First-principles data

- CsHg2TlSe4 (space group I222): PBEsol optical absorption threshold at 10 per micron 1.913 eV, n(193 nm) 1.715, k at 193 nm 1.534
- Ba3Sr4O7 (space group Immm), Ca_Sr center (site 2 of 2), 1 of 8 replaced: PBEsol calculated widest gap in the density of states around EF 2.263 eV, calculated electronic gap between occupied and empty levels 2.263 eV
- Sc4ZrRu5 (1 1 0) (space group P4/mmm), film 4.5 angstroms in thickness: PBEsol surface energy per unit area 2.07 J m-2
- Sr4Mg3Ag, (110) thin film, approximately 11 Å thick, indexed in the unit cell of the ordered structure: r2SCAN calculated energy band gap 0.00 eV
- Ta2PtPd4 (1 0 0) (space group C2/m), film 13.3 angstroms in thickness: PBEsol D(E) averaged from about 0.2 eV below to about 0.2 eV above EF 0.592 states/eV per atom
- AmBi (space group R-3m), Pb_Bi center, 1 of 14 replaced: PBEsol (remark: doubtful) D(E) averaged from about 0.4 eV below to about 0.4 eV above EF 2.239 states/eV per atom
- Zn6S5Se (space group Pm), neutral S vacancy (site 5 of 5), 24-atom cell, from the pure elements: HSE06 (remark: doubtful: it includes the strain energy of another functional's geometry) formation energy 3.84 eV
- NbW3SSe7 (space group Pm), neutral Se-on-W antisite (site 2 of 3), 24-atom cell, from the pure elements: HSE06 (remark: doubtful: it includes the strain energy of another functional's geometry) formation energy 5.32 eV
- VS2N3Cl2 (space group P-1), neutral Va_N center (next to 1 S and 1 V), pure-element reservoirs, 32-atom supercell: PET-OMat-S+D3(BJ) (machine-learned potential) formation energy -0.12 eV
- WFePt2 (1 1 0) (space group P4/mmm), film 7.7 angstroms in thickness: MS-PBEl calculated energy band gap 0.00 eV
- Ti2NiPtAl10 (space group I4/mmm): r2SCAN V/N 15.8 A^3/atom
- FePtMn2Ni4 (space group Amm2): PET-OMat-S (machine-learned potential) bulk modulus B 146 GPa